First-principles data

At the MACE-MPA-0 (machine-learned potential) level, tetragonal BFN (P4/mmm) (initially P4/mmm) shows a V/N of 14 Å3/atom. According to HSE06, rhombohedral LiRuSi2O6 (R3) has a ΔEf of -2.0 eV/atom.